Calculated properties

When interstitial Ta in zinc-blende GeSi in F-43m is calculated with r2SCAN meta-GGA, the shortest Ta–Si separation, defect charge 0 is 2.42 angstrom and the shortest Ta–Si separation, defect charge -1 is 2.42 angstrom.
When the [RhCl(H2O)5]²⁺ complex in water (octahedral, S = 0) is calculated with B3LYP-D4/C-PCM with 12 explicit outer waters, the average rhodium–chlorine bond length is 2.340 angstrom, the d_avg(Rh–OH₂) is 2.060 angstrom, the H-bond count with outer waters (solute as donor) is 9 and the number of hydrogen bonds accepted from outer-sphere water molecules is 3.
We ran RPBE//r²SCAN+rVV10 on the reaction acetone → C3H5O* + H* (by C-H scission, with the H going to the surface's N) on pristine TiN(100) (1.16 nm² of surface per supercell) (remark: r2SCAN+rVV10 missed its lab check on barriers; its electronic state is in doubt) and found that its activation barrier relative to the adsorbed state is 0.93 eV and its TS energy relative to separated reactants is 0.94 eV.
When the cleavage of the Si–N bond of the silicon nitride cluster model Si(NHSiH3)(NH2)2-NH2 by H3PO4 in aqueous solution (associative attack at 1 molar etchant, with 3 more water molecules included explicitly) is calculated with r²SCAN-D4/SMD//B3LYP-D4 (remark: this method missed its lab check; the change with temperature is unreliable; ωB97M-V's Si-N barriers are far below those from measured etch rates), the log10 k (Eyring, per bond, k in s⁻¹, 80 °C, 1 M etchant) is 7.4 and the log10 k (Eyring, per bond, k in s⁻¹, 160 °C, 1 M etchant) is 8.5.
When one Ne atom in a-AlN (static geometry at the minimum-energy site of one simulation cell, centre 2.47 Å from the closest atom of the guest-free glass, closest contact Ne···Al = 2.52 Å) is calculated with r²SCAN+rVV10 (remark: a learned potential made the glass), the highest harmonic eigenfrequency of the guest with the glass immobilised is 220 cm-1, the 2nd highest harmonic normal-mode frequency of the gas species with the glass network fixed is 190 cm-1 and the ω_harm of the guest (3rd highest mode, fixed host) is 140 cm-1.
We ran RPBE//rev-vdW-DF2 on the loss of one Cl atom from adsorbed AlH2Cl to the Ir(111) surface, leaving AlH2* and Cl* (remark: this method puts whole depositions too far uphill; a bond is so stretched that an adsorbate may be little more than its pieces) and found that its reaction energy with each species adsorbed separately is 1.41 eV.
When rhombohedral alumina in #167 (corundum structure, uniaxial compression along [10-10], all other stress components relaxed) is calculated with r2SCAN meta-GGA, the effective elastic modulus of the slowest sound wave at a compressive strain of 16% is 27.0 GPa and the effective elastic modulus of the slowest sound wave at a compressive strain of 18% is 6.0 GPa.
We ran r²SCAN+rVV10 on the reaction Si-CH3 + NH3 → Si-NH2 + CH4 of one molecule with one Si-CH3 bond in low-k organosilicate glass (SiCOH) with a 1:3 CH3:Si ratio (Si30C10O55H30 supercell) (representative scissile bond of 1.83 Å, attacked Si center bearing 3 O and 1 C, departing C bearing 3 H and 1 Si, angled 109°, 111° and 112° from that bond) (remark: the glass is a bond-switching model) and found that its ΔZPE of the pre-reaction complex (vs. free molecule + bare glass) is 0.05 eV, its zero-point correction to ETS, with the free gas and the empty glass as reference is -0.05 eV and its zero-point contribution to the reaction energy (referenced to the isolated molecule and the empty glass, by-product in the gas phase) is -0.01 eV.
We ran PBEsol on r²SCAN geometries on Re substituting for Cu at an intrinsic stacking fault (ISF) on (111) in cubic copper in #225 (remark: not checked against measurements) and found that its E_seg at the site nearest the fault plane, negative for binding is 0.065 eV and its segregation energy at the lowest-energy site near the fault (negative = bound) is -0.017 eV.
When Sn in place of one Si atom 4.2 Å below the Ru/Si-terminated CsCl-type RuSi(110) surface is calculated with rev-vdW-DF2, the height of Sn relative to the top atomic plane of the clean surface is -4.18 angstrom, the deviation of the tin atom from the regular lattice position is 0.04 angstrom, the r(Sn–nearest Ru) is 2.60 angstrom, the r(Sn–nearest Si) is 2.97 angstrom, the Bader charge on Sn is 0.76 e and the largest shift in a host atom's position is 0.15 angstrom.
When gaseous CrOCl3 (name: trichlorooxochromium) is calculated with ωB97M-V without VV10//ωB97X-D3(BJ) (remark: not checked against measurements), the mean static electronic polarizability volume α′ is 12.4 Å3.
When wurtzite AlN alloyed with Be and Si at 8.33% and 8.33% of the cation sites, respectively (zero stress, one Al40Be4Si4N48 special quasirandom structure (SQS), single-domain) is calculated with r²SCAN+rVV10 (remark: not checked against measurements), the piezoelectric coefficient e33 is 1.42 C/m2, the piezoelectric coefficient e31 is -0.55 C/m2, the piezoelectric coefficient e15 is -0.26 C/m2 and the effective e31 of a clamped film is -0.95 C/m2.